[r²SCAN+U] thortveitite-type Mn2P2O7 (space group C2/m): electron effective mass = 0.51 m₀
[r²SCAN+rVV10] IrSrBaGe (space group R3m, no. 160): wavelength of the dip in reflectivity = 620 nm, reflectance R(λ_dip) = 41 %
[r²SCAN+rVV10] La3SiBr3 (space group I4132): ħω_p (intraband, unscreened) = 1.69 eV, ħω of the lowest plasmon = 10.14 eV, absorptance averaged over the solar spectrum in the opaque limit = 68 %, T_vis of a 10 nm film = 67 %, average interband ε₂ between 800 and 2500 nm = 14
[r²SCAN+rVV10] C₁₈H₁₄O (space group P2₁, no. 4): VB1–VB2 splitting = 0.00 eV